First-principles data

A Ga atom (bonded to 4 O; 3.21 Å from the defect) at interstitial H (charge -1; as H on metal; nearest metals Ga at 1.6 Å, Zn at 1.9 Å, Ga at 3.0 Å, Ga at 3.2 Å and Ga at 3.2 Å) in amorphous Ga-Zn oxide (Ga:Zn = 5:1) was studied in HSE06 on r²SCAN geometries (remark: such values missed their lab check; a learned potential made the glass; usually not the lowest form at this charge), where its ⁷¹Ga quadrupole coupling constant (C_Q) equals -11.9 MHz. A Ga atom (bonded to 5 O; 3.50 Å from the defect) at an O vacancy holding two H (charge +2; as one H on metal and a hydroxyl; the missing O was bonded to 3 Ga; nearest metals Ga at 1.7 Å, Ga at 2.1 Å, Ga at 2.9 Å, Ga at 3.3 Å and Ga at 3.4 Å) in amorphous Ga2O3 was studied in LAK on r²SCAN geometries (remark: such values missed their lab check; a learned potential made the glass), where its ⁷¹Ga quadrupole coupling constant (C_Q) equals 8.6 MHz. A Ga atom (neighbours O at 1.82, 1.88 and 1.94 Å; H at 1.51 Å; nearest metal Zn at 2.76 Å; 1.51 Å from the defect) at an O vacancy holding two H (charge 0; as two H on metals; the missing O was bonded to 1 In and 2 Ga; nearest metals Ga at 2.1 Å, In at 2.1 Å, Ga at 2.4 Å, Ga at 3.2 Å and In at 3.7 Å) in amorphous oxide with a metal composition of In:Ga:Zn = 3:2:1 was studied in HSE06 on r²SCAN geometries (remark: such values missed their lab check; a learned potential made the glass), where its ⁷¹Ga quadrupole coupling constant (C_Q) equals -38.8 MHz and its quadrupole asymmetry parameter η equals 0.74. A Ga atom (bonded to 4 O at 1.84 to 1.89 Å) (the 3rd highest in coupling of 3 such) in amorphous InGaO_x (In/Ga = 1/5) (defect-free, quenched sample 3) was studied in HSE06 on r²SCAN geometries (remark: such values missed their lab check; a learned potential made the glass; the sign means little, as η is near 1), where its ⁷¹Ga quadrupole coupling constant (C_Q) equals -16.7 MHz. A Ga atom (bonded to 5 O; 3.81 Å from the defect) at an O vacancy holding one H (charge +1; as H on metal; the missing O was bonded to 2 Ga and 1 Zn; nearest metals Ga at 1.6 Å, Zn at 1.9 Å, Ga at 2.1 Å, Zn at 3.4 Å and Zn at 3.7 Å) in amorphous Ga-Zn oxide (Ga:Zn = 2:1) was studied in HSE06 on r²SCAN geometries (remark: such values missed their lab check; a learned potential made the glass), where its ⁷¹Ga quadrupole coupling constant (C_Q) equals 17.5 MHz. Within HSE06 on r²SCAN geometries, a Ga atom (bonded to 5 O; to 4 O without the defect; 3.21 Å from the defect) at an O vacancy (charge 0; the missing O was bonded to 3 Ga; nearest metals Ga at 1.5 Å, Ga at 1.5 Å, Ga at 2.4 Å, Ga at 3.0 Å and Ga at 3.0 Å) in amorphous InGaO_x (In/Ga = 1/2) (remark: such values missed their lab check; a learned potential made the glass) is found to have a ⁷¹Ga quadrupole coupling constant (C_Q) of -20.8 MHz. Within LAK on r²SCAN geometries, a Ga atom (bonded to 4 O; 3.88 Å from the defect) at an O vacancy (charge 0; the missing O was bonded to 1 In and 2 Ga; nearest metals Ga at 1.6 Å, In at 1.7 Å, Ga at 2.2 Å, Zn at 2.9 Å and In at 3.1 Å) in amorphous In-Ga-Zn oxide (In:Ga:Zn = 2:3:1) (remark: such values missed their lab check; a learned potential made the glass) is found to have a ⁷¹Ga quadrupole coupling constant (C_Q) of -23.8 MHz. A Ga atom (bonded to 4 O and 1 H; to 5 O without the defect; 1.90 Å from the defect) at an O vacancy holding two H (charge +2; as one H on metal and a hydroxyl; the missing O was bonded to 2 Ga and 1 Zn; nearest metals Ga at 1.8 Å, Ga at 1.9 Å, Zn at 2.6 Å, Ga at 2.9 Å and Ga at 3.7 Å) in amorphous oxide with a metal composition of In:Ga:Zn = 1:4:1 was studied in LAK on r²SCAN geometries (remark: such values missed their lab check; a learned potential made the glass), where its ⁷¹Ga quadrupole coupling constant (C_Q) equals 24.6 MHz. Within HSE06 on r²SCAN geometries, a Ga atom (bonded to 4 O at 1.82 to 1.90 Å) in amorphous oxide with a metal composition of In:Ga:Zn = 1:3:2 (defect-free, quenched sample 6) (remark: such values missed their lab check; a learned potential made the glass) is found to have a ⁷¹Ga quadrupole coupling constant (C_Q) of 16.0 MHz. A Ga atom (bonded to 4 O; 3.06 Å from the defect) at interstitial H (charge +1; as a hydroxyl; nearest metals Ga at 2.5 Å, In at 2.7 Å, Zn at 2.7 Å, Zn at 2.7 Å and Zn at 2.9 Å) in amorphous oxide with a metal composition of In:Ga:Zn = 1:1:2 was studied in r²SCAN (remark: such values missed their lab check; a learned potential made the glass), where its ⁷¹Ga quadrupole coupling constant (C_Q) equals 26.5 MHz and its quadrupole asymmetry parameter η equals 0.28. A Ga atom (bonded to 5 O; 3.62 Å from the defect) at interstitial H (charge -1; as H on metal; nearest metals Ga at 1.6 Å, In at 2.5 Å, In at 2.8 Å, In at 3.0 Å and Ga at 3.2 Å) in amorphous In-Ga oxide (In:Ga = 2:1) was studied in HSE06 on r²SCAN geometries (remark: such values missed their lab check; a learned potential made the glass; usually not the lowest form at this charge; the sign means little, as η is near 1), where its ⁷¹Ga quadrupole coupling constant (C_Q) equals -15.1 MHz. Within LAK on r²SCAN geometries, a Ga atom (bonded to 4 O; 3.61 Å from the defect) at interstitial H (charge -1; as H on metal; nearest metals Zn at 1.7 Å, Zn at 1.7 Å, Zn at 3.2 Å, Ga at 3.3 Å and Ga at 3.3 Å) in amorphous GaZnO_x (Ga/Zn = 1/1) (remark: such values missed their lab check; a learned potential made the glass; usually not the lowest form at this charge) is found to have a ⁷¹Ga quadrupole coupling constant (C_Q) of -13.1 MHz. Within LAK on r²SCAN geometries, a Ga atom (bonded to 4 O; 3.68 Å from the defect) at an O vacancy holding one H (charge -1; as H on metal; the missing O was bonded to 1 In, 1 Ga and 1 Zn; nearest metals Zn at 1.7 Å, Ga at 1.9 Å, In at 2.6 Å, Ga at 3.0 Å and Ga at 3.4 Å) in amorphous oxide with a metal composition of In:Ga:Zn = 1:2:1 (remark: such values missed their lab check; a learned potential made the glass; it may ionize in a larger cell; metals trap two of the electrons, and in HSE06 such forms are almost never as stable as charge +1) is found to have a ⁷¹Ga quadrupole coupling constant (C_Q) of 15.9 MHz. A Ga atom (bonded to 4 O; 3.75 Å from the defect) at interstitial H (charge -1; as a hydroxyl; nearest metals Zn at 2.4 Å, Ga at 2.4 Å, Ga at 2.6 Å, Ga at 2.8 Å and Zn at 3.1 Å) in amorphous In-Ga-Zn oxide (In:Ga:Zn = 1:3:6) was studied in r²SCAN (remark: such values missed their lab check; a learned potential made the glass; metals trap two of the electrons, and in HSE06 such forms are almost never as stable as charge +1), where its ⁷¹Ga quadrupole coupling constant (C_Q) equals -14.0 MHz and its quadrupole asymmetry parameter η equals 0.69. A Ga atom (bonded to 5 O; 3.35 Å from the defect) at interstitial H (charge -1; as a hydroxyl; nearest metals In at 2.5 Å, In at 2.5 Å, In at 2.6 Å, In at 2.8 Å and Ga at 3.0 Å) in amorphous In-Ga oxide (In:Ga = 1:1) was studied in HSE06 on r²SCAN geometries (remark: such values missed their lab check; a learned potential made the glass; metals trap two of the electrons, and in HSE06 such forms are almost never as stable as charge +1; includes a lasting rearrangement of the glass), where its ⁷¹Ga quadrupole coupling constant (C_Q) equals -32.4 MHz. Within r²SCAN, a Ga atom (bonded to 4 O; 2.89 Å from the defect) at interstitial H (charge +1; as a hydroxyl; nearest metals Zn at 2.4 Å, Zn at 2.4 Å, Zn at 2.7 Å, In at 2.8 Å and Ga at 2.9 Å) in reduced-density amorphous InGaZnO₄ (ρ = 5.24 g cm⁻³) (remark: such values missed their lab check; a learned potential made the glass; includes a lasting rearrangement of the glass) is found to have a ⁷¹Ga quadrupole coupling constant (C_Q) of 17.5 MHz and a quadrupole asymmetry parameter η of 0.56.